{"formula": "CdSnAsP", "sg": "P1", "xc": "r²SCAN", "energy relative to the I212121 ordering [meV atom⁻¹]": 2.550}